{"formula": "4H-SiC", "sg": "P6_3mc", "case": "interstitial nickel (Ni_i), 4H polytype, charge +1, 1 unpaired electron, no free-carrier scattering, 1e20 defects/cm³, averaged over directions", "xc": "PBEsol (partly with r2SCAN force constants) + T-matrix and Boltzmann transport", "remark": "the same calculation in r2SCAN missed its lab check on dopants that give free carriers; the defect's scattering is probably a little low; leaves out scattering by the defect's spin or reorientation; rough, as its electronic state depends on the k-points; sensitive to a small gap between the defect's levels", "lattice thermal conductivity at 300 K with a boundary scattering length of 20 nm [W/mK]": 24.6, "lattice thermal conductivity at 300 K with a boundary scattering length of 100 nm [W/mK]": 51.3, "lattice thermal conductivity at 300 K with a boundary scattering length of 1000 nm [W/mK]": 84.7}
{"formula": "ZnInGaO4", "sg": "R3m", "case": "tungsten replacing indium (W_In), ordered model, charge +2, 1 unpaired electron, no free-carrier scattering, 1e20 defects/cm³, averaged over directions", "xc": "r2SCAN + T-matrix and Boltzmann transport", "remark": "this method missed its lab check on dopants that give free carriers; leaves out scattering by the defect's spin or reorientation; the change in the bonds probably reaches beyond the atoms calculated; the real, disordered material conducts heat much less well", "lattice thermal conductivity at 300 K with defect scattering from the mass difference only [W/mK]": 22.2}